DFT results

Calculations on Br_Se in Hg2CdSeTe2 in P3m1 (1 in 4) with DFT (r2SCAN) yield a lattice constant a of 4.608 Å, a lattice constant c of 11.17 Å, a mean distance from the doped site to its 4 nearest neighbours of 3.064 Å and a change in volume per atom of 2.862 %.
With GW (G0W0@PBE), we obtain for AlBN2 in P-4m2 a computed band gap of 4.57 eV.
Calculations on ordered Si0.75Ge0.25 in P-4m2 with PET-OMat-S (machine-learned potential) yield a volume of 21.1 Å³ per atom.
Calculations on ZrTi2CN2 in I4mm with DFT (PBEsol) yield a volume of 10.5 Å³ per atom.
With PBE+D3(BJ), we obtain for a two-dimensional crystal of FeS in P4/nmm (1 layer) a density of states within about 0.2 eV of the Fermi level of 0.493 states/eV per atom.
Calculations on neutral V_Li in α-AlLiO2 in R-3m (64-atom cell) with DFT (PBE) yield a mean outward shift of the defect site's first shell of neighbours of 0.048 Å and a largest shift of a host atom of 0.096 Å.
With PBE+D3(BJ), we obtain for neutral V_Te (next to 3 Ga) in ordered In0.75Ga0.25Te0.5Se0.5 in P3m1 (32-atom cell) a mean outward shift of the defect site's first shell of neighbours of -0.172 Å and a largest shift of a host atom of 0.631 Å.
With DFT-LDA, we obtain for the (11-20) face of ordered Ga0.5Al0.5Sb in R3m (4.3 Å film) an electron affinity of 4.01 eV.